RPBE predicts that a vacant O site near the interface of SiO2 on 4H-SiC (0001) and (000-1) (3.1 Å into the amorphous SiO2 from interface 1, the Si face, (0001), of 4H-SiC against SiO2, total charge 0, reaction: Si-Si + NH3 → Si-NH2 + H-Si) (remark: one path at one site in one model; the bonds that change differ from those named; an end point may not be fully relaxed; the products have a lower arrangement; not checked against measurements) has an energy of the final state relative to the neutral site alone and NH3 in the gas of 0.66 eV.